At the ωB97X-D3(BJ) level, the VCl4···SiH3N(CH3)2 reactant complex on the gas-phase ligand-exchange pathway to V(N(CH3)2)Cl3 + SiH3Cl (2S+1 = 2) shows a scissile V–Cl bond distance of 2.17 angstrom, a Mayer bond order (MBO) of the V–Cl bond cleaved during the reaction of 1.06, a scissile Si–N bond distance of 1.81 angstrom, a Mayer bond order (MBO) of the Si–N bond cleaved during the reaction of 0.82, a r(V–N) for the bond made in the reaction of 2.27 angstrom and a bond order (Mayer) of the V–N bond formed on going from reactants to products of 0.40.
At the ωB97X-D3(BJ) level, the transition state of the gas-phase protolysis VOCl3 + HN(CH3)2 → VO(N(CH3)2)Cl2 + HCl (singlet path) shows a r_V–Cl (breaking bond) of 2.98 angstrom, a breaking-bond V-Cl MBO of 0.33, a r_H–N (breaking bond) of 1.35 angstrom, a breaking-bond H-N MBO of 0.30, a bond-forming V···N distance of 1.90 angstrom and a Mayer bond order of the forming V-N bond of 0.89.
At the ωB97X-D3(BJ) level, the transition state for the insertion reaction VOCl3 + SiCl2 → VO(SiCl3)Cl2 in the gas phase (on the S = 0 spin surface) shows a r_V–Cl (breaking bond) of 2.16 angstrom, a breaking-bond V-Cl MBO of 1.01, a bond-forming V···Si distance of 3.26 angstrom, a Mayer bond order of the forming V-Si bond of 0.16, a bond-forming Si···Cl distance of 2.95 angstrom and a Mayer bond order of the forming Si-Cl bond of 0.13.